DFT results

[N12] Ni6In2N(111) surface in Fm-3m, 17.3 Å thick: calculated bandgap energy = 0.00 eV
[HSE06+D3] SnPtS2Se2 in Cm: volume per atom = 22.8 Å³ per atom
[DFT (PBEsol)] La4Te3S in R-3m: density of electronic states g(E) within roughly 0.4 eV on either side of the Fermi level = 0.629 states/eV per atom
[HISS+SOC] Ti3FeRu5Si3 in Imm2: volume per atom = 12.7 Å³ per atom
[MS-PBEl] V3Ir4Al8 in Pm-3m, neutral native Al interstitial, supercell of 30 atoms: density of electronic states g(E) within roughly 0.4 eV on either side of the Fermi level = 0.381 states/eV per atom, spin polarisation in the vicinity of the Fermi level = 33.39 %, net μ_spin per cell = 16.43 μB, maximum site-projected spin moment = 2.244 μB
[DFT (r2SCAN)] Fe10Si in C2/m: unit-cell parameter a = 11.75 Å, unit-cell edge length b = 4.026 Å, unit cell dimension c = 6.204 Å, density = 7.670 g/cm^3, ⟨dNN⟩ = 2.448 Å, conventional unit cell angle β = 120.1 °
[SCAN+rVV10] VMoFe2 in P4/mmm, (110) surface, 3.9 Å film (remark: doubtful): work function = 4.32 eV
[DFT (LDA)] rutile GeO2(100) surface in P4_2/mnm, 8.9 Å thick (remark: doubtful: it includes the strain energy of another functional's geometry): specific surface energy = 1.40 J/m²